{"compound": "tantalum nitride", "space_group": "P-62m", "system": "interstitial Cu (Cu_i) diffusion", "method": "optB86b-vdW on r2SCAN geometries", "remark": "not checked against measurements; may not be converged with the cell's size", "solution energy at the highest saddle point, relative to bulk Cu [eV]": 8.98}